{"formula": "AlAg", "case": "slab cut parallel to the (100) plane, slab thickness ca. 9 Å, Miller indices {110} in the underlying cubic lattice, Ga substitution at the outermost Al positions", "xc": "LDA", "computed band gap [eV]": 0.00}